Computed values

We ran r2SCAN+U on the (010) face of groatite (NaCaMn$_{2}$(HPO$_{4}$)$_{2}$(PO$_{4}$)) (terminated by a half-occupied layer of H$_{4}$O$_{4}$, with Na beneath) and found that its theoretical gap at face is 3.79 eV.
When a disordered solid solution of V$_{0.35}$W$_{0.65}$S$_{2}$ (R3m, rhombohedral) is calculated with r2SCAN+rVV10, the mixing energy is 14.4 meV/atom, the interaction parameter is 0.190 eV per shared site, the density is 6.28 g/cm³ and the volume above Vegard's law is -1.1 %.
When the MgCo$_{6}$P$_{4}$ (0001) surface (P$\bar{6}$m2, hexagonal) (MgCo$_{3}$P-terminated, with Co$_{3}$P$_{3}$ beneath and, on the other side, Co$_{3}$P$_{3}$-terminated, with MgCo$_{3}$P beneath) is calculated with DFT (r2SCAN), the mean surface energy is 2.20 J/m² and the mean tensile surface stress averaged over directions is 0.8 N/m.
When the ordered In$_{0.75}$Al$_{0.25}$As (210) surface (P$\bar{4}$3m, cubic) (As-terminated, with InAl beneath, from the bulk band edges) is calculated with r2SCAN+rVV10, the ionization energy is 5.0 eV.
We ran DFT (r2SCAN) on the Cu$_{3}$GaAl$_{2}$Se$_{6}$ (11$\bar{2}$) surface (C2, monoclinic) (terminated by 3 Cu, with 3 Se, 3 Cu, 3 Se and 3 Al beneath, from the bulk band edges) and found that its ionization energy is 5.1 eV.
We ran DFT (r2SCAN) on the (001) surface of SrZn2Sn2 (P21/m) (ending in half a plane of Sr over Sn) and found that its work function is 3.0 eV.
When the (001) surface of α-NiMoO4 (C2/m) (ending in O (out of 3 O) over Mo, from the bulk band edges) is calculated with hybrid DFT (HSE06), the ionization energy is 8.9 eV.
We ran DD-RSH-CAM on an O vacancy defect (Vac$_{O}$) in cubic Sc$_{2}$O$_{3}$ (Ia$\bar{3}$, cubic) and found that its zero phonon line (hole capture at charge +1) is 4.16 eV, its relaxation energy (hole capture at charge +1) is 1.23 eV, its mean phonon energy (hole capture at charge +1) is 61 meV, its lower bound on the Huang Rhys factor (hole capture at charge +1) is 20.1, its classical barrier to nonradiative capture (hole capture at charge +1) is 1.75 eV and its emission peak if radiative (hole capture at charge +1) is 2.93 eV.
When the (10-11) surface of YRh4Ga2Al (R-3m) (ending in Rh over Al) is calculated with DFT (r2SCAN), the work function is 4.1 eV.
We ran hybrid DFT (HSE06) on CuRh2F11 (Iba2) and found that its theoretical layer band gap is 0.57 eV.
We ran r2SCAN+U on the LiCeP$_{4}$O$_{12}$ (20$\bar{1}$) surface (C2/c, monoclinic) (O-terminated, with O and P beneath, from the bulk band edges) and found that its electron affinity is 4.7 eV.
We ran DFT (r2SCAN) on the La$_{2}$RhAl$_{3}$ (10$\bar{1}$1) surface (P6$_{3}$/mmc, hexagonal) (terminated by a half-occupied layer of Rh, with 2 Al beneath) and found that its work function is 3.3 eV.
When dilute N on the S site (N$_{S}$) in pentlandite-type Co$_{8}$RhS$_{8}$ is calculated with DFT (r2SCAN) (remark: with a chemical potential of -1.02 eV for the replaced atom), the heat of solution from its element is 0.51 eV.
We ran r2SCAN+rVV10 on 1T-VSe$_{2}$ and found that its volume is 21 Å³/atom.
We ran DFT (r2SCAN) on the C-Ti pair (C$_{O}$–Ti$_{Zr}$) in monoclinic ZrO$_{2}$ and found that its lowest energy found relative to the nearest pair (charge -2, 4.63 Å apart) is 0.48 eV and its lowest energy found relative to the nearest pair (charge -2, 4.94 Å apart) is 0.46 eV.
When the FeHfSbO$_{6}$ (110) surface (P4$_{2}$nm, tetragonal) (terminated by 3 O, with Fe$_{2}$Hf$_{2}$Sb$_{2}$O$_{6}$ beneath, from the bulk band edges) is calculated with hybrid DFT (HSE06), the electron affinity is 5.4 eV.